Simulation summary

| crystal | symmetry | system | functional | remark | conduction-band effective mass [mₑ] |
|---|---|---|---|---|---|
| Rb₂YbCl₄ | I4/mmm | - | r2SCAN | - | 0.43 |
| ScInN2 | Pmm2 | - | PBEsol | - | 0.31 |
| KAgCdSe2 | P2/c | - | PBEsol | - | 0.29 |
| Cu₃Au₃As₂ | Fmmm | - | PBEsol | - | 0.12 |
| Na₃LiCl₄ | Imm2 | - | AM05 | - | 0.48 |
| ZrGeO₄ | I-4m2 | - | AK13 | - | 0.66 |
| SrVF₆ | R-3m | - | r2SCAN | doubtful | 7.88 |
| Ba₃Br₂Cl₄ | Amm2 | - | TASK | - | 0.74 |
| Ge2S3Se | P-3m1 | - | r2SCAN+D3(BJ) | - | 0.38 |
| HfZr₂SnC₄ | P3m1 | - | HLE17 | - | 0.62 |
| CeSnO4 | P4/mmm | 1 + 1 superlattice | LDA | - | 0.28 |
| Cs₃RbS₂ | P-4m2 | - | LDA | - | 0.33 |
| NiS6F2 | C2/m | - | rVV10 | - | 1.30 |
| Al₃As₂Sb | P3m1 | - | LDA | - | 0.32 |
| BiSbSTe₂ | P2/m | - | SCAN | doubtful: the gap is so narrow that the bands may be inverted | 0.08 |
| Au₂In₂TeSe₃ | P1 | - | LDA | - | 0.61 |